amorphous InGaZnO4 cooled from the melt at 270 K/ps, O atom (bonded to 3 In and 1 Zn; to 3 In and 2 Zn without the defect; 3.80 Å from the defect) at interstitial H (charge -1; as H on metal; nearest metals Ga at 1.8 Å, Zn at 1.8 Å, Zn at 2.0 Å, Ga at 2.7 Å and In at 3.5 Å)
functional: LAK on r2SCAN geometries
remark: such values missed their lab check; a learned potential made the glass; usually not the lowest form at this charge
¹⁷O quadrupolar coupling constant C_Q: 2.52 MHz

amorphous indium gallium zinc oxide with an atomic ratio of In:Ga:Zn = 2:1:1, O atom (bonded to 1 In, 1 Ga and 2 Zn; 3.00 Å from the defect) at an O vacancy (charge 0; the missing O was bonded to 1 In, 1 Ga and 1 Zn; nearest metals Zn at 1.5 Å, Ga at 1.7 Å, In at 2.1 Å, Ga at 2.9 Å and Zn at 3.5 Å)
functional: HSE06 on r2SCAN geometries
remark: such values missed their lab check; a learned potential made the glass
¹⁷O quadrupolar coupling constant C_Q: 2.63 MHz

non-crystalline In-Zn oxide of metal composition In:Zn = 5:1, O atom (bonded to 3 In and 1 Zn; 2.61 Å from the defect) at an O vacancy holding two H (charge 0; as two H on metals; the missing O was bonded to 4 In and 1 Zn; nearest metals Zn at 1.7 Å, In at 2.4 Å, In at 2.6 Å, In at 2.7 Å and In at 2.7 Å)
functional: r2SCAN
remark: such values missed their lab check; a learned potential made the glass
¹⁷O quadrupolar coupling constant C_Q: -2.58 MHz
η (EFG): 0.89

amorphous In-Ga-Zn oxide (In:Ga:Zn = 4:2:3), O atom (bonded to 2 In, 1 Ga and 1 Zn; 3.00 Å from the defect) at interstitial H (charge +1; as a hydroxyl; nearest metals Zn at 2.4 Å, In at 2.4 Å, In at 2.7 Å, In at 2.8 Å and In at 3.0 Å)
functional: r2SCAN
remark: such values missed their lab check; a learned potential made the glass
¹⁷O quadrupolar coupling constant C_Q: -3.10 MHz
η (EFG): 0.49

amorphous indium gallium zinc oxide with an atomic ratio of In:Ga:Zn = 2:1:2, O atom (bonded to 1 In and 2 Zn; to 1 In and 3 Zn without the defect; 2.96 Å from the defect) at an O vacancy (charge +2; the missing O was bonded to 1 In and 3 Zn; nearest metals Zn at 1.8 Å, Zn at 2.7 Å, In at 3.1 Å, Zn at 3.5 Å and Ga at 3.6 Å)
functional: LAK on r2SCAN geometries
remark: such values missed their lab check; a learned potential made the glass; includes a lasting rearrangement of the glass
¹⁷O quadrupolar coupling constant C_Q: 4.10 MHz

amorphous indium gallium zinc oxide with an atomic ratio of In:Ga:Zn = 2:1:3, O atom (bonded to 2 In, 1 Ga and 1 Zn at 1.93 to 2.27 Å), pristine, quenched model 1
functional: r2SCAN with semicore states
remark: such values missed their lab check; a learned potential made the glass
¹⁷O quadrupolar coupling constant C_Q: -2.43 MHz

amorphous In-Ga-Zn oxide (In:Ga:Zn = 10:1:1), O atom (bonded to 3 In at 2.07 to 2.08 Å), defect-free, quenched sample 2
functional: r2SCAN with semicore states
remark: such values missed their lab check; a learned potential made the glass
¹⁷O quadrupolar coupling constant C_Q: 5.68 MHz